Computed values

orthorhombic Mo2WTa(0 1 0) [Immm, no. 71] (slab thickness = 11.2 Å) was studied in DFT-r2SCAN, where its work function Φ equals 4.68 eV. tetragonal NpAsTe(1 0 0) [P4/nmm, no. 129] (slab thickness = 10.1 Å) was studied in DFT-PBEsol, where its total magnetic moment per atom equals 1.20 Bohr magnetons per atom. VFe2Sn3 [Cmmm] was studied in PET-OMat-S (machine-learned potential), where its average volume per atom equals 18.8 Å^3/atom. Within rVV10, Ge_{Sn} in orthorhombic SnTe [Pnma, no. 62] (sublattice concentration 1/16) is found to have a density of electronic states g(E) within roughly 0.4 eV on either side of the Fermi level of 0.082 states/eV per atom. Within DFT-r2SCAN, tetragonal In4N2PAs [P-42m, no. 111] is found to have a lattice parameter a of 5.510 angstrom and a c-axis length of 5.479 angstrom. Within DFT-PBEsol, monoclinic BaHBr2 [Pm, no. 6] is found to have an incompressibility of 19 GPa. Within DFT-HSE06, Se_{S} (site 1 of 4) in triclinic Ta2Cu3Tl3S8 [P1, no. 1] (sublattice concentration 1/16) is found to have a substitutional energy of 0.20 eV. Within M06-2X, neutral V_{S} (site 1 of 2) in trigonal Zn4S2SeTe [P3m1, no. 156] (periodic cell with 32 atoms) (remark: doubtful) is found to have a theoretical maximum gap around the Fermi energy of 3.042 eV. monoclinic Y6C2N [C2/m, no. 12] was studied in DFT-r2SCAN, where its density of electronic states g(E) within roughly 0.4 eV on either side of the Fermi level equals 0.692 states/eV per atom. A slab model of the (010) surface of NiNb5 (around 13 Å thick, {110} surface in the parent cubic setting) was studied in MGGAC, where its work function Φ equals 4.73 eV. MoSi2-type PdTi2(1 0 1) (slab thickness = 8.8 Å) was studied in DFT-HSE06, where its theoretical band gap equals 0.00 eV. Within DFT-HSE06, the (11-20) surface of Ru2CoNi3 [P3m1] (7.8 Å film) (remark: doubtful: it includes the strain energy of another functional's geometry) is found to have a specific surface energy of 2.25 J/m2. monoclinic SrSbS2I(1 1 0) [P2_1/m, no. 11] (slab thickness = 8.4 Å) was studied in DFT-HSE06, where its mean nearest-neighbour (NN) spacing equals 2.697 angstrom, its separation of the film's two opposite outermost atomic planes equals 7.159 angstrom and its minimum nearest-neighbour distance equals 2.368 angstrom. Within WC, the (11-20) surface of InAl4P3Sb2 [R3m] (6.2 Å film) (remark: doubtful: it includes the strain energy of another functional's geometry) is found to have a specific surface energy of 0.74 J/m2. The (0001) surface of hcp Ca [P63/mmc] (12.8 Å film) was studied in DFT-r2SCAN (remark: doubtful), where its density of electronic states g(E) within roughly 0.2 eV on either side of the Fermi level equals 1.288 states/eV per atom. Within rVV10, Be_{Te} (6-fold site) in beta-As2Te3 [R-3m, no. 166] (sublattice concentration 1/21) is found to have a substitutional energy of 2.56 eV. Neutral Cd_{Te} (site 2 of 7) in rhombohedral HgCd6Te7 [R3m, no. 160] (periodic cell with 42 atoms) was studied in vdW-DF-cx, where its net magnetic moment of the simulation cell (spin only) equals 0.000 μ_B and its largest local spin magnetic moment μ_spin equals 0.000 μ_B. rhombohedral MoMgF6 [R-3, no. 148] was studied in vdW-DF-cx, where its density of electronic states g(E) within roughly 0.4 eV on either side of the Fermi level equals 0.504 states/eV per atom, its spin polarisation of the electronic states near the Fermi level equals 100 % and its largest local spin magnetic moment μ_spin equals 1.691 μ_B. Ca2RhNi3Sb4 [P-4m2] was studied in DFT (LDA), where its density of electronic states g(E) within roughly 0.4 eV on either side of the Fermi level equals 0.610 states/eV per atom. A neutral H vacancy in CaAgRhH6 [F-43m] (72-atom cell) was studied in HLE17, where its net magnetic moment of the simulation cell (spin only) equals 0.996 μ_B and its largest local spin magnetic moment μ_spin equals 0.346 μ_B. Within N12, a nanosheet of orthorhombic Sc2O2ClBr [Pmm2, no. 25] (3-layer-thick film) (remark: doubtful) is found to have an ionization potential (IP) of 7.36 eV. Al substituting for Cd (site 1 of 8) in Cd4S3Se [R3m] (1 in 24) was studied in DFT-HSE06, where its theoretical HOMO-LUMO gap equals 0.000 eV. Within DFT-HSE06, a slab model of the (001) surface of SrGe (ca. 10 Å thick) is found to have a theoretical band gap of 0.00 eV. Al_{Sn} in tetragonal Sn4Rh4Ba3 [I-42m, no. 121] (sublattice concentration 1/12) was studied in DFT-PBEsol, where its substitutional energy equals 0.40 eV. A nanosheet of monoclinic ZrHf3S2Se6 [Pm, no. 6] (2-layer-thick film) was studied in HSE06+D3, where its electron affinity (EA) equals 4.98 eV. cubic IrMn3Si(1 1 0) [P2_13, no. 198] (slab thickness = 8.8 Å) was studied in DFT-HSE06 (remark: doubtful), where its work function Φ equals 4.64 eV. cubic Ni7Si [Fm-3m, no. 225] was studied in DFT-r2SCAN, where its density of electronic states g(E) within roughly 0.4 eV on either side of the Fermi level equals 0.910 states/eV per atom and its largest local spin magnetic moment μ_spin equals 0.830 μ_B. Within PET-OMat-S+D3(BJ) (machine-learned potential), trigonal CrLiRb2Br6(10-10) [P-3m1, no. 164] (slab thickness = 6.3 Å) is found to have a specific surface energy of 0.18 J/m2. Within DFT-HSE06, a neutral Y vacancy in LaYP2 [R-3m] (28-atom cell) is found to have a density of electronic states g(E) within roughly 0.4 eV on either side of the Fermi level of 0.361 states/eV per atom. Neutral C_{i} in rhombohedral AlRu4Nb2Ti [R-3m, no. 166] (periodic cell with 32 atoms) was studied in HISS, where its density of electronic states g(E) within roughly 0.4 eV on either side of the Fermi level equals 0.127 states/eV per atom. monoclinic In4La3Mg2(0 1 0) [C2/m, no. 12] (slab thickness = 9.9 Å) was studied in DFT-r2SCAN, where its specific surface energy equals 0.96 J/m2. The (11-20) surface of MgScAu2Si2 [P-6m2] (8.4 Å film) was studied in TM, where its work function Φ equals 4.30 eV.